Calculated properties

r2SCAN meta-GGA predicts that an O vacancy decorated with NH near the interface of amorphous HfO$_2$ on amorphous SiO$_2$ (0.3 Å into the amorphous HfO2 from interface 1) (remark: one site in one model; shallow levels aren't counted; includes a wider rearrangement of the stack) has a stable charge with the Fermi level at the VBM of amorphous HfO2 of 2 e and a stable charge with the Fermi level at the CBM of amorphous HfO2 of -2 e.